Within DFT (r2SCAN), Nb6NiRu5 in #12 is found to have a (ρλ)_max (worst transport axis) of 19.7 ×10⁻¹⁶ Ω m².